Computed values

formula	space group	system	functional	result	measured
InLiMg2	I4/mmm, No. 139	wavelength: 250, thickness: 10	PBE	least plasma energy over polarisations 6.14 eV; energy of the lowest plasmon 10.74 eV; lightness L* 91; width of the hyperbolic range of photon energy 0.00 eV	-
SnTaS2	P63/mmc	-	PBEsol	formation energy -0.94 eV per atom	-
Co2B	I4/mcm	-	LDA	density 8.77 g/cm³; states at Fermi level 1.02 per eV per atom	density = 8100 kg/m³
Ge3MnTe4	R3m, No. 160	-	r²SCAN	largest atomic moment 4.47 μB; magnetisation 0.00 T; lead of parallel spins over the best other order -44 meV per magnetic atom	-
δ-AlF6K3	-	-	r²SCAN	electronic permittivity 1.91; lowest optical vibration at Γ -83 cm⁻¹; highest vibration at Γ, with the longitudinal shift 668 cm⁻¹	-
Mo2RuSe4	P-1, No. 2	-	r²SCAN	hole mass in the heaviest direction 3.38 mₑ; holes' distance to the next band at their edge 0.16 eV; electrons' least distance to the next band, among the states near their edge 0.42 eV; holes' least distance to the next band, among the states near their edge 0.10 eV; mean mass of the heavier carrier 1.01 mₑ	-
Bi3IrRh2Zr3	P3m1, No. 156	-	r2SCAN+rVV10	density-of-states mass of the electrons 0.39 mₑ; electron mass in the lightest direction 0.44 mₑ; electron mass in the heaviest direction 0.51 mₑ; electrons' distance to the next band at their edge 0.74 eV; density-of-states mass of the holes 1.41 mₑ; hole mass in the lightest direction 0.47 mₑ	-
Cl5NNa2ORu	Pmn2_1, No. 31	-	r2SCAN+rVV10	formation energy -1.26 eV per atom	-
Ba2Te4Zr	Pbam, No. 55	-	r2SCAN, of the electrons alone, at long wavelengths	birefringence 0.432; refractive index 2.884	-
Ba2Br6Ge	P31m, No. 157	-	r2SCAN+rVV10	formation energy -1.87 eV per atom	-
CaSi2Zn	Cmcm, No. 63	-	r2SCAN+rVV10	volume 18.7 Å³ per atom	-
CuSe4Zr2	Fd-3m, No. 227	-	PBEsol, at 300 K with vibrations	volume at 300 K with vibrations by PBEsol 22.57 Å³ per atom	-